With HSE06 hybrid DFT, we obtain for Cs₃RbH₄Se₄ (space group P1, No. 1) a hole mass (harmonic mean over directions) of 1.032 m_e and an energy of mixing from CsHSe and RbHSe in the P-1 structure of 3.117 meV/atom.